NbSi2 (P6_222, #180), vanadium at an interstitial site by r2SCAN → partial charge on vanadium from Bader analysis 0.16 e, local magnetic moment on V 0 Bohr magnetons, relaxation volume 19.5 Å³, minimum V-Si distance 2.19 angstrom, minimum V-Nb distance 2.55 angstrom
one V atom on free-standing monolayer 1T-TiS2 with two S vacancies, one in each face and as close as they can be, where it lands by r2SCAN+rVV10 → atoms-in-molecules (AIM) charge on V 1.03 e, V magnetic moment (Hirshfeld) 2.90 Bohr magnetons, total spin moment of the cell 1.02 Bohr magnetons, shortest V-S distance 2.39 angstrom, shortest V-Ti distance 2.82 angstrom